DFT results

PET-OMat-S (machine-learned potential) predicts that a 2D sheet of monoclinic Mo1 S4 Ti1 in Pm (layer count 1) (remark: doubtful: it includes the strain energy of another functional's geometry) has a formation energy per atom of -0.96 eV atom⁻¹. MACE-MPA-0 (machine-learned potential) gives monoclinic Al1 Ga2 N2 P1 in Cm a formation energy per atom of -0.51 eV atom⁻¹.